DFT results

According to r2SCAN+D4, a Na-on-Li substitution in Li6UO6 (R-3m) (8.33% Na-doped) has a computed maximum bandgap in the neighbourhood of the Fermi energy of 2.428 eV and a computed occupied-unoccupied gap of 2.428 eV.